{"formula": "KHg2", "sg": "#74", "xc": "r²SCAN", "formation energy [eV/atom]": -0.3, "experimental value": "formation enthalpy = -20 kcal/mol (298 K)"}
{"formula": "TaGeSi", "sg": "P3212", "xc": "PET-OMAD-S (machine-learned potential)", "formation energy [eV/atom]": -0.4}
{"formula": "TaV4WC6", "sg": "P-6", "xc": "GGA-PBEsol", "formation energy [eV/atom]": -0.1}
{"formula": "ordered VSn0.25Ge0.75H", "sg": "#187", "xc": "GGA-PBEsol", "formation energy [eV/atom]": -0.2}
{"formula": "NbWS4", "sg": "#12", "xc": "PBE+D3(BJ)", "formation energy [eV/atom]": -1.1}
{"formula": "BaCaW2O8", "sg": "I-4", "xc": "r²SCAN", "remark": "doubtful: it includes the strain energy of another functional's geometry", "formation energy [eV/atom]": -2.8}
{"formula": "LaYO3", "sg": "#156", "xc": "PW91", "remark": "doubtful: it includes the strain energy of another functional's geometry", "formation energy [eV/atom]": -3.6}
{"formula": "spinel Si2GeN4", "xc": "r²SCAN", "formation energy [eV/atom]": -0.8}
{"formula": "ordered CdS0.75Te0.25", "sg": "#166", "xc": "r²SCAN+D3(BJ)-ATM", "remark": "doubtful: it includes the strain energy of another functional's geometry", "formation energy [eV/atom]": -0.7}
{"formula": "CsCd4P3", "sg": "#166", "xc": "PW91", "remark": "doubtful: it includes the strain energy of another functional's geometry", "formation energy [eV/atom]": -0.2}
{"formula": "Mo3Co3SnGeSi2", "sg": "Pm", "xc": "GGA-PBEsol", "formation energy [eV/atom]": -0.2}
{"formula": "tistarite (Ti2O3)", "xc": "GGA-PBE", "formation energy [eV/atom]": -3.0, "experimental value": "formation enthalpy = -1520.8 kJ/mol, or -3.1525 eV/atom (298 K)"}
{"formula": "ordered Sr1.5Ca0.5ScRuO6", "sg": "#146", "xc": "SevenNet-l3i5 (machine-learned potential)", "formation energy [eV/atom]": -2.5}
{"formula": "CdSiCTe", "sg": "#160", "xc": "LDA", "remark": "doubtful: it includes the strain energy of another functional's geometry", "formation energy [eV/atom]": 0.7}
{"formula": "Au2Ag7Sn3", "sg": "#38", "xc": "r²SCAN", "remark": "doubtful: it includes the strain energy of another functional's geometry", "formation energy [eV/atom]": 0.1}
{"formula": "SnBiSbTe4", "case": "sheet", "xc": "PET-OMat-S (machine-learned potential)", "formation energy [eV/atom]": -0.2}